Simulation summary

r2SCAN run on AgGeNbO5 (space group C2/c, #15) finished: mean electron effective mass = 1.20 m_e
r2SCAN run on bøgvadite (Al4SrBa2Na2F20) finished: mean electron effective mass = 0.59 m_e
r2SCAN+rVV10 run on Pr2LiRbS4 (space group Cmcm, #63) finished: mean electron effective mass = 0.59 m_e
r2SCAN+rVV10 run on SnPbK2Cl6 (space group R3, #146) finished: mean electron effective mass = 1.40 m_e
r2SCAN run on GaScS3 (space group Pnma, #62) finished: mean electron effective mass = 1.80 m_e
r2SCAN+U+rVV10 run on CsYMnBr6 (space group P312) finished: mean electron effective mass = 2.30 m_e
r2SCAN run on ZnMg2F6 (space group P-3m1, #164) finished: mean electron effective mass = 0.56 m_e
r2SCAN run on gamma-P3N5 (space group Imm2, #44) finished: mean electron effective mass = 1.00 m_e
r2SCAN+rVV10 run on C12H12F4O8Zn (space group P-1, #2) finished: mean electron effective mass = 4.10 m_e
r2SCAN run on NbSrF7 (space group P21/m, #11) finished: mean electron effective mass = 19.00 m_e
r2SCAN run on Ag2Bi2PdO6 (space group C2/m) finished: mean electron effective mass = 0.75 m_e
r2SCAN+rVV10 run on CuBrCl (space group Cmc21, #36) finished: mean electron effective mass = 8.60 m_e